Computed values

crystal & system & theory & remark & result \\
\hline
polar orthorhombic (Pca21) ZrO2 with Er on 18.8% of the cation sites and compensating vacancies on 4.69% of the O sites & stress-free, one quasi-random Zr26Er6O61 cell & PBEsol & the polar phase is strongly distorted; a more distorted form of the stress-free polar phase is lower; linear only in small fields & ⟨ε^S⟩, static relative permittivity 30.6; low-frequency dielectric constant along [100], the long axis, at constant strain 23.7; ε_22(0), electronic plus ionic, at fixed strain 28.3; ε_33^S (static, polar axis c) 39.6 \\
Langmuir–Hinshelwood step acac(a) + HCOOH(a) → Hacac(a) + HCOO(a) over Mo(321) & Hacac: acetylacetone (enol), acac: acetylacetonate & r2SCAN+rVV10//rev-vdW-DF2 & the same calculation in rev-vdW-DF2 missed its lab check; the barrier may be too low, as DFT didn't follow the whole path & reaction barrier referenced to the separately adsorbed reactants 1.02 eV \\